Computed values

| Compound | Space group | Case | Functional | Remark | Harmonic mean of the directional hole effective masses [mₑ] |
|---|---|---|---|---|---|
| Cd5S4Se | R3m | at 4 GPa | PBE | - | 0.331 |
| InAl5P2As4 | Pmm2 | -2.4% biaxial strain in the (010) plane | r2SCAN | - | 0.302 |
| silicon(IV) bromide | P21/c | at 0.5 GPa | r²SCAN+D3(BJ) | doubtful | 2.675 |
| ordered In0.4Al0.6P | Imm2 | - | PBE | - | 0.423 |